{"compound": "AlLaO5Sr2", "space_group": "P2_1/c", "system": "temperature: 300", "method": "HSE06", "lattice thermal conductivity along the most conductive direction at 300 K from the Boltzmann transport equation with HSE06 [W/(m K)]": 2.33, "direction-averaged LTC in the isotopically pure limit at 300 K (phonon BTE at the HSE06 level) [W/(m K)]": 2.01, "relative contribution of four-phonon processes to the scattering of heat-carrying modes at 300 K, from the Boltzmann transport equation with HSE06 [%]": 9.5, "thermal-conductivity-weighted median phonon mean free path at 300 K from HSE06 BTE calculations [nm]": 19.6, "phonon thermal conductivity along a at 300 K from the BTE with HSE06 force constants [W/(m K)]": 1.77, "lattice thermal conductivity along the b axis at 300 K from the Boltzmann transport equation with HSE06 [W/(m K)]": 1.93}
{"compound": "scheelite-type F4LiSc", "system": "temperature: 300", "method": "HSE06", "lattice thermal conductivity along the most conductive direction at 300 K from the Boltzmann transport equation with HSE06 [W/(m K)]": 4.48, "direction-averaged LTC in the isotopically pure limit at 300 K (phonon BTE at the HSE06 level) [W/(m K)]": 4.46, "relative contribution of four-phonon processes to the scattering of heat-carrying modes at 300 K, from the Boltzmann transport equation with HSE06 [%]": 8.0, "thermal-conductivity-weighted median phonon mean free path at 300 K from HSE06 BTE calculations [nm]": 8.6, "phonon thermal conductivity along a at 300 K from the BTE with HSE06 force constants [W/(m K)]": 4.48, "lattice thermal conductivity along the b axis at 300 K from the Boltzmann transport equation with HSE06 [W/(m K)]": 4.48}
{"compound": "Na2NiO4Pb", "space_group": "P2/m", "system": "temperature: 300", "method": "HSE06", "remark": "without scattering by spins", "lattice thermal conductivity along the most conductive direction at 300 K from the Boltzmann transport equation with HSE06 [W/(m K)]": 6.95, "direction-averaged LTC in the isotopically pure limit at 300 K (phonon BTE at the HSE06 level) [W/(m K)]": 5.33, "phonon thermal conductivity along a at 300 K from the BTE with HSE06 force constants [W/(m K)]": 5.62, "lattice thermal conductivity along the b axis at 300 K from the Boltzmann transport equation with HSE06 [W/(m K)]": 6.95, "c-axis lattice thermal conductivity at 300 K from the Boltzmann transport equation with HSE06 [W/(m K)]": 3.71}
{"compound": "KCoMn2O6", "space_group": "P-31m", "system": "temperature: 300", "method": "HSE06", "remark": "without scattering by spins", "lattice thermal conductivity along the most conductive direction at 300 K from the Boltzmann transport equation with HSE06 [W/(m K)]": 37.83, "direction-averaged LTC in the isotopically pure limit at 300 K (phonon BTE at the HSE06 level) [W/(m K)]": 25.97, "phonon thermal conductivity along a at 300 K from the BTE with HSE06 force constants [W/(m K)]": 37.83, "lattice thermal conductivity along the b axis at 300 K from the Boltzmann transport equation with HSE06 [W/(m K)]": 37.83, "c-axis lattice thermal conductivity at 300 K from the Boltzmann transport equation with HSE06 [W/(m K)]": 1.99}